Simulation summary

Formula & Space group & Case & Theory & Remark & Surface energy [J/m²] \\
\hline
NiZn$_3$Zr$_2$(10$\bar{1}$0) slab & P6$_3$/mmc & 8.8 Å film & PBEsol & - & 1.77 \\
MoV(0 1 0) slab & Pmmn & 13.0 Å film & LDA & doubtful: it includes the strain energy of another functional's geometry & 3.20 \\
NbO & Pm-3m & (110) surface, 9.9 Å film & CHGNet 0.3.0 (machine-learned potential) & - & 1.45 \\
Bi$_2$Pd(1 1 0) slab & Fm$\bar{3}$m & 9.5 Å film & PBEsol & - & 0.67 \\
SiSn$_2$Sr$_6$(10$\bar{1}$0) slab & P$\bar{6}$2m & 22.4 Å film & LDA & doubtful: it includes the strain energy of another functional's geometry & 0.87 \\
NpAs & Fm-3m & (001) surface, 11.4 Å film & optPBE-vdW & - & 0.96 \\
Al$_4$Np(1 0 0) slab & Imma & 4.4 Å film & SOGGA & not the ground state; doubtful: it includes the strain energy of another functional's geometry & 1.59 \\
MgPSn(1 0 0) slab & P4/nmm & 4.4 Å film & LDA & doubtful: it includes the strain energy of another functional's geometry & 0.61 \\